First-principles data

We ran PBEsol on the Ga3CoHf3(001) surface [#12] (t_film = 12.4 Å) and found that its workfunction is 4.17 eV.
When the (101) surface of Hf2Ge [I4/mcm] (6.1 Å film) is calculated with r2SCAN, the workfunction is 3.41 eV.
We ran LDA on a neutral S vacancy defect (Vac_S) (site 1 of 5) in a sheet of Sn4GeS5Se5 (30-atom simulation cell) (remark: doubtful) and found that its workfunction is 5.59 eV.
When a two-dimensional (2D) nanosheet of SnAsTe3 is calculated with HISS, the workfunction is 5.11 eV.
We ran r2SCAN on the (001) surface of Pd6CuAl2 [Fmmm] (6.1 Å film) and found that its workfunction is 4.79 eV.
When a (001) film of Mg2Zr2Zn (about 10 Å thick (on the ordered crystal's own axes), with Cd for the outermost Mg) is calculated with optB88-vdW, the workfunction is 3.87 eV.
We ran LDA on a neutral Ga-on-S antisite in a sheet of Ga2TeS (48-atom cell) (remark: doubtful) and found that its workfunction is 5.17 eV.
When the Al3CoRhRu(11-20) surface [#156] (t_film = 4.1 Å) is calculated with PBEsol, the workfunction is 4.77 eV.